Simulation summary

| Crystal | Space group | Theory | Remark | Result |
|---|---|---|---|---|
| tetragonal Fe1 Ni1 Pd1 | I4mm, no. 107 | r2SCAN meta-GGA | - | lowest optical phonon at the zone centre (negative if imaginary) 136.4 cm⁻¹ |
| tetragonal Ag1 Al2 V1 | P4/mmm, no. 123 | DFT (PBEsol) | doubtful | mean Fermi velocity 3.803 10⁵ m/s |